Simulation summary

| Formula | Space group | System | Theory | Remark | Result |
|---|---|---|---|---|---|
| MgZnCd4O6 | Cm | - | SevenNet-0 (machine-learned potential) | - | modulus of rigidity (Hill average) 24.30 GPa; E_VRH 67.43 GPa; highest phonon frequency at q = 0 for the cell used in the calculation 498.3 cm⁻¹; mixing enthalpy with respect to Cm MgZn5O6 and Cm MgCd5O6 2.999 meV/atom; VRH Poisson's ratio 0.387; vL (polycrystal) 4.800 km s⁻¹ |
| K1 Mg1 P1 | P4/nmm, tetragonal | strontium incorporated on the potassium sublattice, sublattice concentration 1/8 | GGA-PBEsol | - | cell length a 4.414 angstrom; length of lattice vector c 7.504 angstrom; mean dopant–neighbour distance over the 13 closest atoms 3.505 angstrom; relative change in volume per atom -0.284 % |
| brucite (MgH2O2) | - | two-dimensional crystal, 5-layer-thick film | HSE06@PBE | - | computed Eg 5.0 eV |
| Ag2 Au3 In5 | Pm, monoclinic | - | PET-MAD-S 1.6 (machine-learned potential) | - | ΔHf -0.1 eV/atom |
| tetragonal FeTe | P4/nmm, tetragonal | - | PBE+D3(BJ) | - | ΔHf -0.1 eV/atom |
| rutile CrO2 | - | (001) slab, slab thickness = 4.4 Å | WC | - | maximum local spin moment 3.426 Bohr magnetons |
| O2 Pt1 Zn1 | P4/nmm, tetragonal | two-dimensional crystal, 3-layer-thick film | LAK | - | computed direct band gap 1.287 eV |
| O4 Si1 Sn1 | Pmn21, orthorhombic | (100) slab, slab thickness = 9.0 Å | GGA-PBE | - | EA 6.0 eV |
| CrCo2Si | Fm-3m | (110) surface, 5.9 Å film | GGA-PBEsol | - | surface energy σ 2.4 J m-2 |
| Ga1 In1 S1 Se1 | - | two-dimensional crystal | HSE | doubtful | VBM depth below vacuum 6.4 eV |
| C1 N2 Nb2 Zr1 | C2/m, monoclinic | hafnium incorporated on the zirconium sublattice, sublattice concentration 1/5 | GGA-PBEsol | - | substitutional energy -0.1 eV |
| Ge2 Mo1 Si2 Ti1 | F222, orthorhombic | (110) slab, slab thickness = 6.3 Å | GGA-PBE | - | computed Eg 0.0 eV |
| WVS4 | - | neutral V vacancy in a sheet, 36-atom cell | GGA-PBEsol | - | vertical distance between the top and bottom atoms 3.064 angstrom; average outward relaxation of the first-neighbor shell around the defect 0.020 angstrom; largest host-atom relaxation distance 0.048 angstrom |
| Cd2ZnSSe2 | I-4m2 | - | GGA-PBE | - | V/N 26 Å^3/atom |
| Al4GaB7N12 | P3m1 | - | GGA-PBEsol | - | V/N 8 Å^3/atom |
| As6 B1 Ga5 | Pmm2, orthorhombic | - | GGA-PBEsol | - | computed largest gap near EF 0.483 eV; computed electronic gap between occupied and empty levels 0.483 eV |